Computed values

(10-12) MgAu2Ga surface (P63/mmc, #194) / the study of adsorption in HSE06+D4 (starting from r2SCAN's structures) (remark: on one of two sides that nearly tie) / E_ads(H) from HSE06+D4: -0.08 eV / ΔΔE_ads(H − CO) with the D4-corrected HSE06 hybrid functional: 0.50 eV
Ti2AlN (P63/mmc), (10-10) surface / the study of adsorption in HSE06+D4 (starting from r2SCAN's structures) / E_ads(H) from HSE06+D4: -0.95 eV
(10-17) Cu6Au surface (R-3m, #166) / the study of adsorption in HSE06+D4 (starting from r2SCAN's structures) / E_ads(H) from HSE06+D4: -0.32 eV / E_ads(S) from HSE06+D4: -1.78 eV / difference in adsorption energies ΔE_ads(H) − ΔE_ads(S) from D4-corrected HSE06: 1.46 eV
(0001) Nb4AlC2 surface (P63/mmc, #194) / the study of adsorption in HSE06+D4 (starting from r2SCAN's structures) / E_ads(H) from HSE06+D4: -1.66 eV / E_ads(Cl) from HSE06+D4: -3.11 eV / difference in adsorption energies ΔE_ads(H) − ΔE_ads(Cl) from D4-corrected HSE06: 1.46 eV
(100) Ti5In2Sb surface (I4/mcm, #140) / the study of adsorption in HSE06+D4 (starting from r2SCAN's structures) / E_ads(H) from HSE06+D4: -0.746 eV
(100) Ti4N surface (C2/m, #12) / the study of adsorption in HSE06+D4 (starting from r2SCAN's structures) / E_ads(H) from HSE06+D4: -1.616 eV
(20-1) Sr2Bi2O2S3 surface (C2/m, #12) / the study of adsorption in HSE06+D4 (starting from r2SCAN's structures) / E_ads(H) from HSE06+D4: 1.00 eV
HfZrSb (Pnma), (210) surface / the study of adsorption in HSE06+D4 (starting from r2SCAN's structures) / E_ads(H) from HSE06+D4: -1.53 eV
(112) Al2AsP surface (P-4m2, #115) / the study of adsorption in HSE06+D4 (starting from r2SCAN's structures) (remark: at this coverage) / E_ads(H) from HSE06+D4: 0.41 eV
TaPt2 (Cmcm), (001) surface / the study of adsorption in HSE06+D4 (starting from r2SCAN's structures) / E_ads(H) from HSE06+D4: -0.63 eV
(10-14) LaHfN2 surface (R-3m, #166) / the study of adsorption in HSE06+D4 (starting from r2SCAN's structures) / E_ads(H) from HSE06+D4: -0.36 eV / E_ads(S) from HSE06+D4: -1.58 eV / difference in adsorption energies ΔE_ads(H) − ΔE_ads(S) from D4-corrected HSE06: 1.21 eV
(001) Co5Si2B surface (I4/mcm, #140) / the study of adsorption in HSE06+D4 (starting from r2SCAN's structures) / E_ads(H) from HSE06+D4: -0.46 eV / ΔE_ads(CO) at the HSE06-D4 level: -1.67 eV / ΔΔE_ads(H − CO) with the D4-corrected HSE06 hybrid functional: 1.21 eV